| compound | space group | method | theoretical density [g/cm3] | ΔE vs. competing phases [meV per atom] | E_coh [eV per atom] |
|---|---|---|---|---|---|
| PdPtP4 | P21/c | r²SCAN+rVV10 | 7.55 | 23 | 4.75 |